Compound; Case; Theory; Peak displacement of the struck atom (11.9 eV recoil) [Å]; Peak displacement of the struck atom (14.3 eV recoil) [Å]; Peak displacement of the struck atom (17.2 eV recoil) [Å]; Peak displacement of the struck atom (20.6 eV recoil) [Å]; Peak displacement of the struck atom (24.8 eV recoil) [Å]; Peak displacement of the struck atom (29.7 eV recoil) [Å]
IGZO (InGaZnO4); O recoil, layered, Ga/Zn-ordered structure, axes b < a < c, bonded to 2 Ga and 2 Zn, 182-atom cell at 0 K, kicked about 3° off the line of one of its bonds, towards that neighbour, 3° from pointing at a bonded neighbour, 82° from the c axis, on a line that passes 0.1 Å from the Ga atom 1.9 Å ahead; r²SCAN molecular dynamics; 1.91; 2.12; 2.33; 2.52; 2.73; 2.98